{"formula": "Pd3Au3Ag3In4Sn2", "sg": "R3", "xc": "r2SCAN+SOC", "remark": "doubtful: it includes the strain energy of another functional's geometry", "energy of mixing from PdAuAgSn2 and PdAuAgIn2 in the P3m1 structure [meV/atom]": -19.77}